DFT results

Formula	Space group	Case	Method	Remark	Result
hafnium-doped, cation-deficient AlN, hexagonal BN-like polymorph with planarity enforced, 6.25% dopant and 2.08% compensating vacancies on cation sites	-	lattice-matched in plane to wurtzite (0001), biaxially strained by -2%, one SQS supercell (Al₄₄Hf₃N₄₈)	DFT (LDA)	not checked against measurements	lattice parameter a 3.060 angstrom; c-axis lattice constant 4.555 angstrom
amorphous Ga-Zn oxide (Ga:Zn = 1:2)	-	O atom (neighbours Ga at 1.87 Å (which has 4 O), Zn at 1.90 Å (4 O), Zn at 2.03 Å (4 O); 3.64 Å from the defect) at an O vacancy (charge 0; the missing O was bonded to 1 Ga and 2 Zn; nearest metals Zn at 1.3 Å, Ga at 1.6 Å, Zn at 2.2 Å, Zn at 3.4 Å and Ga at 3.4 Å), 1 eV broadening, energy scale calibrated to ZnO's measured peak	LAK with a full core hole on r2SCAN geometries	not checked against measurements; a learned potential made the glass	O K-edge absorption intensity at the top of peak 1 of 3 (as a cross section) 1.07 Mb; O K-edge XAS peak cross-section (peak 2 of 3) 0.90 Mb; O K-edge NEXAFS cross section at the 3rd of 3 maxima 0.41 Mb
monoclinic ZrO2	P21/c	Ni on Zr's site, charge 0, spin 1, about C1 symmetry, nucleus: O with 1 Ni at 1.86 Å and 2 Zr at 2.07 to 2.08 Å, 1.86 Å from the atom with the most spin	r2SCAN on HSE06 geometries	a lower, rearranged state exists; in a test radical the isotropic part was over 25% off the all-electron value	Fermi contact hyperfine coupling a_iso of ¹⁷O -2.62 MHz; uniaxial hyperfine constant b of the oxygen-17 nucleus (A∥ = a + 2b) 2.96 MHz
a-InGaZnO (In:Ga:Zn = 3:1:1)	-	Ga atom (with a share of the trapped electrons; neighbours O at 1.87, 1.91 and 1.95 Å; nearest metal In at 2.63 Å; 1.64 Å from the defect) at an O vacancy with one H 4.0 Å away (charge -1; as H on metal; the missing O was bonded to 2 In and 2 Zn; the metals nearest to the vacant site are Ga at 1.6 Å, In at 1.6 Å, Zn at 2.1 Å, Ga at 3.2 Å and Zn at 3.4 Å)	HSE06 ΔSCF on r2SCAN geometries	not checked against measurements; a learned potential made the glass; it may ionize in a larger cell; metals trap two of the electrons, and in HSE06 such forms are almost never as stable as charge +1; without the cell's charged background, about 0.2 eV higher per unit of positive charge	XPS chemical shift ΔE_b of the Ga 2p level relative to its mean in the defect-free film -0.41 eV
bare Ta(110)	-	C atom (in C2H6N; bonded to 3 H and N; one of 2 alike) of the adsorbed product of the step Hf(NMe2)4 → Hf(NMe2)3* + NMe2*, coverage 0.81 per nm²	RPBE ΔSCF on r2SCAN+rVV10 geometries	its lab check passed, but had no case like this; the product may have lower forms	E_B(C 1s) (E_F = 0, calibrated to one experimental line) 285.42 eV
unsupported 8-cation-layer HfO₂ (101) slab cleaved from the tetragonal P42/nmc phase	-	each surface loses 4 O per 45 Å² cell and gains 2 F per O lost, hkl referred to a 3.6 × 3.6 × 5.2 Å cell	one-shot HSE06 on r2SCAN+rVV10 orbitals and geometries	not checked against measurements; it may have no barrier to the lower form; only metastable; the k-mesh can miss a band edge	surface ionization potential on the side where the vacuum level lies higher 10.49 eV; ionization energy of the surface with the lower vacuum level 10.45 eV; E_vac − E_CBM at the surface with the higher vacuum level 4.28 eV; depth of the conduction band minimum below the lower of the two surface vacuum levels 4.24 eV
N dangling bond backed by three Ga, with the N replaced by S, near the SiO₂/polar GaN interfaces	-	SiO₂/GaN interface 2, nitrogen-polar (0001̄) orientation of the GaN, 1.1 Å into the GaN	HISS	one site in one model; shallow levels aren't counted; the carrier is trapped on other atoms nearby	preferred charge state in the p-type limit (Fermi level at the GaN VBM) 1 e; stable defect charge state at E_F = E_C of GaN 0.00 e
reaction Ru(EtCp)(dmpd)* → Ru(EtCp)* + dmpd* on Ru(10-15) precovered with 5.9 O per nm²	-	1.69 nm² cell, dmpd: 2,4-dimethylpentadienyl	harmonic transition-state theory on r2SCAN+rVV10//rev-vdW-DF2	the same calculation in rev-vdW-DF2 missed its lab check on clean surfaces' barriers; the layer rearranges into a higher form than its reference, and a lower one may exist; the barrier may be far too high, as the path may not begin at the reactant's lowest pose; the search may have missed a lower arrangement of the layer; may be too fast, as any rise to the separated fragments isn't counted	log10 of the forward rate constant in s⁻¹ at 200 °C 3.3; log10 of the forward rate constant in s⁻¹ at 300 °C 5.0; log10 of the forward rate constant in s⁻¹ at 400 °C 6.2
Ca-doped polar orthorhombic Hf₀.₇₅Zr₀.₂₅O₂ (Pca2₁) with Ca on 6.25% of cation sites and charge-compensating vacancies on 3.12% of O sites	-	stress-free, single Hf₂₃Zr₇Ca₂O₆₂ special quasirandom structure, collective polarization reversal through the nonpolar tetragonal intermediate	DFT (r2SCAN)	not checked against measurements; the tetragonal structure is distorted	activation barrier for ferroelectric switching 51.2 meV per formula unit; reaction energy of polarization switching, E_final − E_initial, without dopant rearrangement 38.7 meV per formula unit; P_s = ΔP/2 along the c axis 43.3 μC cm⁻²
nitrogen vacancy with an added hydrogen atom near the interface of Si₃N₄ deposited on the polar faces of Al₀.₂₅Ga₀.₇₅N	-	amorphous Si₃N₄ on Al₀.₂₅Ga₀.₇₅N(0001̄) (N face), interface no. 2, 1.4 Å from the interface into the Si₃N₄	TASK	one site in one model; one charge is only metastable; the passivant doesn't stay bonded at the defect; its depth differs with its charge; the same calculation in HSE06 missed its lab check	thermodynamic charge-state transition energy (+2/+1) from the valence band top of Al₀.₂₅Ga₀.₇₅N 4.58 eV
4H-SiC	P63mc	P on C's site next to P on Si's site, 4H polytype, charge +1, spin 1/2, on the hexagonal site of C and the quasi-cubic site of Si, about Cs symmetry, nucleus: Si with 4 C at 1.88 to 1.90 Å, 2.78 Å from the atom with the most spin	r2SCAN on HSE06 geometries	this charge is never the stable one	net unpaired spin inside the atomic Voronoi polyhedron 0.043 electrons
CoCp2 adsorbed on Si(110), with one H on each top Si atom	-	coverage 0.80 per nm², intact	r2SCAN+rVV10	-	net Bader charge of the adsorbate 0.05 e; vacuum level shift ΔE_vac due to adsorption -0.28 eV; absolute net spin population of the adsorbate from Hirshfeld analysis 0.96 μB